Simulation summary

[transition-state theory on rev-vdW-DF2//r²SCAN+rVV10] bare Ru(0001) surface, TiBr4 adsorbed on a full inhibitor layer of butanethiol (bound by BuSH → C4H9S* + ½ H2; 5.7 per nm²), 1.57 nm² slab cell, gas phase at 10 Pa (remark: not checked against measurements; with estimated vibrations): log10 of the equilibrium fractional coverage by the intact molecule, ignoring reactions (400 °C) = -9.0
[r²SCAN+rVV10] hydroxylated monoclinic HfO2(-111), with 2.3 terminal OH and 2.3 bridging OH per nm², reaction MoO2Cl2 → MoO2Cl* + Cl* at a full inhibitor layer of butanethiol (bound by BuSH + OH* → C4H9S* + H2O; 3.8 per nm²), 1.31 nm² cell (remark: not checked against measurements; in the adsorbed product the ligand only bridges to the surface): reaction energy (from the separated reactants to the adsorbed products) = -1.40 eV
[transition-state theory on optB88-vdW//r²SCAN+rVV10] bare W(110) surface, reaction C8H20NSi* → CH2* + C7H18NSi* at a full inhibitor layer of butyl(dimethylamino)dimethylsilane (bound by SiMe2(nBu)(NMe2) → SiC8H20N* + ½ H2; 2.0 per nm²), simulation cell cross-section 1.48 nm² (remark: r2SCAN+rVV10 missed its lab check on layers' densities and losses; faster ways of decomposing weren't searched; the product can fall back, so it assumes a further step that takes 1 s; the products may lie far above their lowest places; with estimated vibrations): log10 of the net rate per site in s⁻¹, ignoring competing reactions (150 °C) = 8.6, log10 of the net rate per site in s⁻¹, ignoring competing reactions (250 °C) = 6.8, log10 of the net rate per site in s⁻¹, ignoring competing reactions (350 °C) = 5.6, log10 of the net rate per site in s⁻¹, ignoring competing reactions (450 °C) = 4.7
[optB88-vdW//r²SCAN+rVV10] bare Cu(111), reaction Si(NCO)4 → Si(NCO)3* + NCO* at a full inhibitor layer of aniline (bound by aniline → C6H6N* + ½ H2; 5.4 per nm²), less one molecule per cell,, 1.48 nm² cell (remark: not checked against measurements; a higher saddle may lie on the way; a surface atom is drawn up, over an unknown barrier; an unconfirmed saddle): transition-state energy (relative to the separated reactants) = 2.01 eV, activation barrier (from the adsorbed state) = 2.62 eV, shift of the transition-state energy by the inhibitor (inhibited less uninhibited surface, each at its best site) = 1.54 eV
[r²SCAN+rVV10] clean TiN(100), reaction [C2H5S]* + Mo(CO)6 → [C2H5S]Mo(CO)5* + CO at a full inhibitor layer of ethanethiol (bound by EtSH → C2H5S* + ½ H2; 5.0 per nm²), simulation cell cross-section 1.78 nm² (remark: not checked against measurements; an unconfirmed saddle; its electronic state is in doubt; other bonds change too): activation barrier (from the adsorbed state) = 1.51 eV
[optB88-vdW//r²SCAN+rVV10] (101)-oriented α-cristobalite SiO2 capped with 4.9 NH2 per nm² of surface, reaction N-H* + Hf(NEtMe)4 → N-Hf(NEtMe)3* + HNEtMe (Hf(NEtMe)4 = tetrakis(ethylmethylamido)hafnium), simulation cell cross-section 1.63 nm² (remark: not checked against measurements; the slab has a lower form; the surface is metastable, as it has a lower form): reaction energy (from the separated reactants to the adsorbed products) = -1.39 eV, reaction energy (from the separated reactants to the separated products) = -0.86 eV, desorption energy of the gaseous product = 0.53 eV
[transition-state theory on ωB97M-V//r²SCAN+rVV10] Si(100)-(2×1), with one H on each dimer atom, reaction Mo(NtBu)2(NMe2)2 → MoC12H30N4(H)* (in which the surface's Si-H bond parts, with what it took from the surface in brackets; Mo(NtBu)2(NMe2)2 = bis(tert-butylimido)bis(dimethylamido)molybdenum), 2.36 nm² cell, gas at 10 Pa (remark: r2SCAN+rVV10 missed its lab check on sticking probabilities; from a constrained structure, not a true saddle; other bonds change too; the product can fall back, so it assumes a further step that takes 1 s; with estimated vibrations): log10 of the net rate per site in s⁻¹, ignoring competing reactions (150 °C) = -7.4, log10 of the net rate per site in s⁻¹, ignoring competing reactions (250 °C) = -9.0, log10 of the net rate per site in s⁻¹, ignoring competing reactions (350 °C) = -10.0, log10 of the net rate per site in s⁻¹, ignoring competing reactions (450 °C) = -10.7
[optB88-vdW//r²SCAN+rVV10] amorphous MoO3 with 4.1 OH per nm² (a model of molybdenum's native oxide), reaction O-H* + Ru(EtCp)(dmpd) → O-Ru(dmpd)* + EtCpH (Ru(EtCp)(dmpd) = (2,4-dimethylpentadienyl)(ethylcyclopentadienyl)ruthenium), 1.46 nm² cell (remark: r2SCAN+rVV10 missed its lab check on barriers; a spin crossing wasn't calculated; an approximate top, which may be no true saddle; its electronic state is in doubt; one patch of a glass that a learned potential made; the path was followed in a higher electronic state): transition-state energy (relative to the separated reactants) = -0.40 eV
[transition-state theory on HSE06-D3(BJ)//r²SCAN+rVV10] Cl- and NH-capped β-Si3N4(0001) (6.0 and 6.0 sites/nm², respectively), reaction Cl* + HfCp(NMe2)3 → NMe2* + Hf(C5H5)Cl(NMe2)2 (HfCp(NMe2)3 = (cyclopentadienyl)tris(dimethylamido)hafnium), 1.50 nm² slab cell, gas phase at 10 Pa (remark: r2SCAN+rVV10 missed its lab check on sticking probabilities): Arrhenius activation energy of the reaction from the adsorbed state (250 °C) = 2.79 eV, log10 of the rate constant of the reaction from the adsorbed state in s⁻¹ (250 °C) = -18.3, log10 of the reverse rate constant in s⁻¹ (250 °C) = -23.5, log10 of the reaction probability per collision (250 °C) = -31.4
[rev-vdW-DF2//r²SCAN+rVV10] amorphous Al2O3 with 7.2 OH/nm², reaction [C6H5FN]* + MoCl5 → Cl* + [C6H5FN]MoCl4 at a full inhibitor layer of FC6H4NH2 (bound by FC6H4NH2 + OH* → C6H5NF* + H2O; 3.6 per nm²), simulation cell cross-section 1.11 nm² (remark: not checked against measurements; one patch of a glass that a learned potential made; the slab has a lower form): reaction energy (from the separated reactants to the separated products) = -0.14 eV
[r²SCAN+rVV10] bare Mo(110) surface, reaction C2H5O* → C2H4 + OH* at a full inhibitor layer of ethanol (bound by EtOH → C2H5O* + ½ H2; 5.9 per nm²), simulation cell cross-section 1.54 nm² (remark: the reference surface relaxed to a lower form): length of the new H-O bond in the product = 0.96 Å